Simulation summary

According to HSE06, triclinic Fe10CoNi (space group P-1) has a heat of formation of -0.1 eV atom⁻¹.
According to HSE06, monoclinic ordered Hg0.25Zn0.75Se0.125S0.125Te0.75 (space group Cm) has a heat of formation of -0.5 eV atom⁻¹.
At the PET-OMat-S (machine-learned potential) level, monoclinic Ti2V3Si4 (space group P21/c) shows a heat of formation of -0.7 eV atom⁻¹.
According to HSE06, triclinic La5YNi4Au4 (space group P-1) has a heat of formation of -0.6 eV atom⁻¹.
At the r2SCAN level, hexagonal NiIn6Bi2 (space group P-62m) shows a heat of formation of 0.0 eV atom⁻¹.
At the MS-B86bl level, MnAu6Ag2 (space group C2/m) (remark: doubtful: it includes the strain energy of another functional's geometry) shows a heat of formation of -0.1 eV atom⁻¹.
According to PBEsol, trigonal BaTaSbO6 (space group P312) has a heat of formation of -2.5 eV atom⁻¹.
According to r2SCAN, hexagonal Mg6MnGa2 (space group P-62m) (remark: not the ground state) has a heat of formation of 0.0 eV atom⁻¹.
According to SOGGA, monoclinic TaMoRuCo2Rh3 (space group Pm) has a heat of formation of -0.3 eV atom⁻¹.
According to TM, cubic Rb2LiAlH6 (space group Fm-3m) (remark: doubtful: it includes the strain energy of another functional's geometry) has a heat of formation of -0.3 eV atom⁻¹.
According to rev-vdW-DF2, a two-dimensional crystal of orthorhombic ordered ZrS0.5Se1.5 (space group Pmn21) (1L) (remark: doubtful: it includes the strain energy of another functional's geometry) has a heat of formation of -1.4 eV atom⁻¹.
According to HSE06, Gd2YZn6Al6 (space group Fmmm) has a heat of formation of -0.4 eV atom⁻¹.
At the SevenNet-0 (machine-learned potential) level, trigonal Ba5Ta4O15 (space group P-3m1) shows a heat of formation of -3.1 eV atom⁻¹.
According to PBEsol, tetragonal Zr3Co2Cu (space group P4/mmm) has a heat of formation of -0.2 eV atom⁻¹.
At the rev-vdW-DF2 level, Sn4PtS5Se5 (space group Cm) shows a heat of formation of -0.4 eV atom⁻¹.
According to r2SCAN+D4, MgAg2SiTe4 (space group I-42m) (remark: doubtful: it includes the strain energy of another functional's geometry) has a heat of formation of -0.3 eV atom⁻¹.
According to r2SCAN+rVV10, cubic NbCr (space group Pm-3m) has a heat of formation of 0.2 eV atom⁻¹.
According to PET-OMat-S (machine-learned potential), monoclinic RuRhNi3 (space group Cm) has a heat of formation of 0.1 eV atom⁻¹.
According to BEEF-vdW, monoclinic Au3CuIn (space group P21/c) (remark: doubtful: it includes the strain energy of another functional's geometry) has a heat of formation of 0.0 eV atom⁻¹.
According to r2SCAN+SOC, rhombohedral Cs4ZnAs2 (space group R-3m) (remark: doubtful: it includes the strain energy of another functional's geometry) has a heat of formation of -0.6 eV atom⁻¹.
According to LDA, Nb2CoIr5 (space group I4/mmm) (remark: doubtful: it includes the strain energy of another functional's geometry) has a heat of formation of -0.5 eV atom⁻¹.
At the SevenNet-0+D3(BJ) (machine-learned potential) level, MgCdO2 (space group Pmmn) shows a heat of formation of -1.9 eV atom⁻¹.
At the r2SCAN+SOC level, cubic Zn3PbSe4 (space group Pm-3m) shows a heat of formation of -0.4 eV atom⁻¹.
According to r2SCAN, orthorhombic Ag2Ga3Sn3 (space group C222) has a heat of formation of 0.2 eV atom⁻¹.
According to r2SCAN+D3(BJ)+SOC, NbIrIn (space group P-62m) (remark: doubtful: it includes the strain energy of another functional's geometry) has a heat of formation of -0.4 eV atom⁻¹.
According to LDA, Pd4Cu3In2 (space group C2/m) (remark: doubtful: it includes the strain energy of another functional's geometry) has a heat of formation of -0.3 eV atom⁻¹.
At the r2SCAN level, orthorhombic La5RuSn2 (space group Pbam) shows a heat of formation of -0.7 eV atom⁻¹.
At the MS-B86bl level, trigonal Mn2NiO8 (space group P-3) (remark: doubtful: it includes the strain energy of another functional's geometry) shows a heat of formation of -0.9 eV atom⁻¹.
At the r2SCAN+rVV10 level, a two-dimensional crystal of monoclinic CdSn2O2Br2 (space group C2/m) (1L) shows a heat of formation of -1.3 eV atom⁻¹.
According to SevenNet-l3i5 (machine-learned potential), monoclinic Pt2BiSbAs2 (space group P21) has a heat of formation of -0.4 eV atom⁻¹.
According to HSE06, tetragonal Fe8Sn (space group I4/mmm) (remark: doubtful: it includes the strain energy of another functional's geometry) has a heat of formation of 0.5 eV atom⁻¹.
At the r2SCAN+D3(BJ) level, orthorhombic AuGaTe2 (space group Ibam) shows a heat of formation of -0.3 eV atom⁻¹.